Calculated properties

Formula, Symmetry, Case, Theory, Remark, Result
In4Ga2AsP3Sb2, P1, -, r2SCAN+D3(BJ), -, hole eff. mass (directional harmonic avg.) 0.084 m₀; enthalpy of mixing ΔH_mix from the Cm end members In2GaAs2Sb and In2GaP2Sb -1.775 meV atom⁻¹
Ba3Sn2O7, Cmmm, +1% biaxial strain in the (001) plane, PBEsol, without LO-TO splitting, maximum zone-center phonon frequency (no LO-TO splitting) 684 cm⁻¹
MoSiGe, P3212, at 9 gigapascals, LDA, without LO-TO splitting, maximum zone-center phonon frequency (no LO-TO splitting) 383 cm⁻¹
Li2Ag2TiS4, I-42m, -, PET-OMAD-S+D3(BJ) (machine-learned potential), -, atomic volume 18.7 Å3/atom
ZrNbSiC, P-6m2, -, PBEsol, -, second-order elastic constant C33 294.0 GPa; second-order elastic constant C44 157.7 GPa; VRH Poisson's ratio 0.323; polycrystalline longitudinal sound velocity 6.762 km s⁻¹; isotropic aggregate VS 3.455 km s⁻¹; elastic Debye temperature θD 471.4 K
V3Zn6Al2Ga, C2/m, at 8 gigapascals, PBEsol, -, density of states within about 0.4 eV of the Fermi energy 0.371 states/eV per atom
Ti2PtAl3, P3m1, -, BLYP, -, atomic volume 17.2 Å3/atom
Ba3SrTa2O9, P-3m1, "(10-10) biaxial strain, ε = +2.4%", GLLB-SC, -, calculated Eg 6.23 eV
SrPb2Bi, P4/mmm, -, LDA (VWN), -, average Fermi velocity 6.254 10⁵ m/s
Pb3ZnSn2S6, C2/m, -, PBEsol, -, lowest optical-branch frequency at the BZ center (negative for an imaginary mode) -87.92 cm⁻¹
ScRh3B2, P6/mmm, +4.5% shear strain between [0001] and [1-100], HSE06, without LO-TO splitting, maximum zone-center phonon frequency (no LO-TO splitting) 678 cm⁻¹
Mg3ZnGe2O8, Cm, -, r2SCAN, -, formation energy from the elements -2.24 eV per atom
TiCrRu2Ir4, P4/mmm, -, revTPSS, doubtful: it includes the strain energy of another functional's geometry, enthalpy of mixing ΔH_mix from the P4/mmm end members TiCrIr6 and TiCrRu6 -33.31 meV atom⁻¹
TiTaMo2, Pmmm, -, PBEsol, without LO-TO splitting, maximum zone-center phonon frequency (no LO-TO splitting) 291 cm⁻¹
CsCuS, P63/mmc, -, WC, -, atomic volume 24.4 Å3/atom
Nb3Mo5, Amm2, -, HSE06, -, density of states within about 0.2 eV of the Fermi energy 0.481 states/eV per atom